Computed values

The reaction O-H* + In(acac)3 → O-In(acac)2* + Hacac (first ligand exchange) on hydroxylated α-Al2O3(0001) with 15.3 bridging OH per nm² (1.37 nm² cell) was studied in r2SCAN+rVV10, where its reaction-induced change in the cell's outward surface dipole, with any gaseous byproduct removed, relative to the surface before the step equals -0.09 e Å.

Within r2SCAN+rVV10, the reaction N-H* + SiH2(NEt2)2 → N-SiH2(NEt2)* + HNEt2 (first ligand exchange) on α-cristobalite SiO2(101) with 4.9 NH2 per nm² (1.63 nm² cell) (remark: the surface is metastable, as it has a lower form) is found to have a reaction-induced change in the cell's outward surface dipole, with any gaseous byproduct removed, relative to the surface before the step of -0.06 e Å.

Within r2SCAN+rVV10, the etch step (*Ge)GeH2Cl + HF(g) + H2O(g) → *GeH + GeH2ClF(g) + H2O(g) (HF breaking the last Ge-Ge back bond, with H2O as the proton's relay) on Ge(111), with one H on each top Ge atom (1.25 nm² cell) is found to have a dipole moment change Δμ_z per cell (z pointing out of the surface, after minus before the step, any volatile product removed) of 0.17 e Å.